| compound | system | theory | remark | result |
|---|---|---|---|---|
| InGaZnO$_4$ in the amorphous phase | O atom (bonded to 1 Ga and 2 Zn; 3.96 Å from the defect) at an O vacancy holding one H (charge -1; as H on metal; the missing O was bonded to 1 In, 1 Ga and 2 Zn; nearest metals Ga at 2.0 Å, In at 2.1 Å, Zn at 2.3 Å, Zn at 2.4 Å and In at 3.6 Å) | LAK on r²SCAN geometries | such values missed their lab check; a learned potential made the glass; it may ionize in a larger cell; metals trap two of the electrons, and in HSE06 such forms are almost never as stable as charge +1 | nuclear quadrupole coupling constant C_Q of ¹⁷O 5.05 MHz |
| amorphous oxide with a metal composition of In:Ga:Zn = 1:3:2 | O atom (bonded to 1 Ga and 2 Zn; 3.64 Å from the defect) at an O vacancy holding one H (charge -1; as H on metal; the missing O was bonded to 3 Ga and 1 Zn; nearest metals Ga at 2.0 Å, Ga at 2.2 Å, Ga at 2.4 Å, Zn at 2.4 Å and Ga at 3.0 Å) | r2SCAN meta-GGA | such values missed their lab check; a learned potential made the glass; it may ionize in a larger cell; metals trap two of the electrons, and in HSE06 such forms are almost never as stable as charge +1; includes a lasting rearrangement of the glass | nuclear quadrupole coupling constant C_Q of ¹⁷O 5.36 MHz; asymmetry parameter of the nuclear quadrupole interaction 0.31 |